Computed values

Calculations on Zr$_3$Mg in Pm-3m with PBE yield a DOS near E$_F$ (about ±0.2 eV) of 1.108 states/eV per atom, a mean Fermi speed of 2.442 10⁵ m/s, a Voigt–Reuss–Hill shear modulus of 40.37 GPa, a Young's modulus E in the Hill approximation of 103.7 GPa, a C$_{11}$ of 119.0 GPa and a C$_{12}$ of 61.09 GPa.
With PBE, we obtain for WC-type NbN in P-6m2 (-3.6% biaxial strain in the (10-10) plane) a DOS near E$_F$ (about ±0.2 eV) of 0.123 states/eV per atom, an elastic strain energy of 68.40 meV per atom and a mean in-plane normal stress in the tension-positive convention of -29.20 GPa.